First-principles data

| Formula | Space group | Case | Theory | Remark | Result | lab value |
|---|---|---|---|---|---|---|
| orthorhombic ZnAlAsO | Pca2_1 | - | r²SCAN+D3(BJ) | doubtful | mean electronic relative permittivity 7.413; long-wavelength refractive index (mean over directions) 2.723 | - |
| Ra4S3O | C2/m | - | PBEsol | - | mean electronic relative permittivity 5.209; long-wavelength refractive index (mean over directions) 2.282 | - |
| B3 beryllium telluride | - | - | r2SCAN | - | mean electronic relative permittivity 6.881; long-wavelength refractive index (mean over directions) 2.623; birefringence (extraordinary less ordinary index) 0.000 | electronic permittivity 7 (zinc blende, 298 K, infrared reflection), refractive index 2.65 (at 589 nm) |
| triclinic Mg2SiGeP3Bi | P1 | - | HLE16 | - | mean electronic relative permittivity 9.171; long-wavelength refractive index (mean over directions) 3.028 | - |
| orthorhombic Ba2SrCaO8 | Immm | - | PBEsol | - | mean electronic relative permittivity 3.579; long-wavelength refractive index (mean over directions) 1.892 | - |
| monoclinic Ba4Si2Se7S | Pm | - | r2SCAN | - | mean electronic relative permittivity 4.986; long-wavelength refractive index (mean over directions) 2.233 | - |
| triclinic Li2ZnCdIn2Se6 | P1 | - | PBEsol | doubtful | mean electronic relative permittivity 6.680; long-wavelength refractive index (mean over directions) 2.585 | - |
| monoclinic Sr6Te3S2Se | C2 | - | PBEsol | - | mean electronic relative permittivity 5.700; long-wavelength refractive index (mean over directions) 2.388 | - |
| hexagonal RbScTe2 | P6_3/mmc | under biaxial strain of -0.8% in the (0001) plane | PBEsol | doubtful | mean electronic relative permittivity 8.522; long-wavelength refractive index (mean over directions) 2.919 | - |
| monoclinic Cd3PClI2 | Pm | - | PBEsol | doubtful | mean electronic relative permittivity 5.335; long-wavelength refractive index (mean over directions) 2.310 | - |
| Mg2Si2PSb3 | C2 | - | r²SCAN+D3(BJ) | doubtful | mean electronic relative permittivity 10.43; long-wavelength refractive index (mean over directions) 3.230 | - |
| orthorhombic Ga3AlPAs3 | Pmm2 | - | r²SCAN+D3(BJ) | - | mean electronic relative permittivity 10.12; long-wavelength refractive index (mean over directions) 3.181 | - |
| MgCd3S2Se2 | Fmm2 | - | r2SCAN | - | mean electronic relative permittivity 5.346; long-wavelength refractive index (mean over directions) 2.312 | - |
| tetragonal Cs2Sr2PBi | P4mm | - | r²SCAN+D3(BJ) | - | mean electronic relative permittivity 5.739; long-wavelength refractive index (mean over directions) 2.396 | - |
| trigonal CdZn7S5Se3 | P3m1 | - | PBEsol | doubtful | mean electronic relative permittivity 6.617; long-wavelength refractive index (mean over directions) 2.572 | - |
| cubic Cs3TaS4 | I-43m | - | EV93 | - | mean electronic relative permittivity 3.246; long-wavelength refractive index (mean over directions) 1.802; birefringence (extraordinary less ordinary index) 0.000 | - |
| orthorhombic LaLuS3 | Cmcm | - | PBEsol | doubtful | mean electronic relative permittivity 7.792; long-wavelength refractive index (mean over directions) 2.791 | - |
| trigonal GaB5P6 | P31m | - | r2SCAN | - | mean electronic relative permittivity 9.207 | - |
| triclinic LuIn2AuO6 | P-1 | - | r2SCAN | - | mean electronic relative permittivity 5.279; long-wavelength refractive index (mean over directions) 2.298 | - |
| Li4TeS3 | P1 | - | PBEsol | doubtful | mean electronic relative permittivity 7.934; long-wavelength refractive index (mean over directions) 2.817 | - |
| rhombohedral Ba2SbCl | R-3m | - | PBEsol | doubtful | mean electronic relative permittivity 7.505; long-wavelength refractive index (mean over directions) 2.740 | - |
| tetragonal Rb2AgNbO4 | I-42m | - | PBEsol | - | mean electronic relative permittivity 3.401; long-wavelength refractive index (mean over directions) 1.844; birefringence (extraordinary less ordinary index) -0.124 | - |
| orthorhombic Cu2CdSiS4 | Pmn2_1 | 10 GPa | r²SCAN+D3(BJ)-ATM | - | mean electronic relative permittivity 6.875; long-wavelength refractive index (mean over directions) 2.622 | - |
| tetragonal Cu2GaAlSe4 | I-4 | lattice parameters set to Cu2GaAlS4 values | PBEsol | - | mean electronic relative permittivity 8.940; long-wavelength refractive index (mean over directions) 2.990 | unstrained CuAl0.5Ga0.5Se2 (alloy, I-42d): electronic permittivity 5.44 (single crystal, along c, from reflectivity at 3000-4000 cm-1, infrared reflectivity) |
| orthorhombic Mg2CdZnSe4 | Pmm2 | - | PBEsol | - | mean electronic relative permittivity 5.987; long-wavelength refractive index (mean over directions) 2.447 | - |
| monoclinic Mg5AsP7 | Cm | - | PBEsol | doubtful | mean electronic relative permittivity 13.60; long-wavelength refractive index (mean over directions) 3.688 | - |
| triclinic Bi3SbGe2O10 | P1 | - | PBEsol | - | mean electronic relative permittivity 5.358; long-wavelength refractive index (mean over directions) 2.315 | - |
| rhombohedral AgBiSTe | R3m | - | PBEsol | doubtful | mean electronic relative permittivity 27.47; long-wavelength refractive index (mean over directions) 5.241 | - |
| Zn3CdO2S2 | C2 | +3% biaxial strain in the (001) plane | r²SCAN+D4 | doubtful | mean electronic relative permittivity 5.443; long-wavelength refractive index (mean over directions) 2.333 | - |
| tetragonal FrCs2ScF6 | I4/m | - | r2SCAN | - | mean electronic relative permittivity 2.275; long-wavelength refractive index (mean over directions) 1.508; birefringence (extraordinary less ordinary index) 0.013 | - |
| rhombohedral Rb2Na2HgP2 | R-3m | - | PBEsol | doubtful | mean electronic relative permittivity 5.264; mean lattice thermal conductivity at 300 K 0.615 W/(m K); lattice thermal conductivity across the c axis at 300 K 0.600 W/(m K); lattice thermal conductivity along the c axis at 300 K 0.646 W/(m K); mean lattice thermal conductivity at 300 K with a single isotope of each element 0.616 W/(m K); long-wavelength refractive index (mean over directions) 2.294 | - |
| Be2SnSiP4 | I-4 | - | PBEsol | doubtful | mean electronic relative permittivity 10.66; long-wavelength refractive index (mean over directions) 3.265 | - |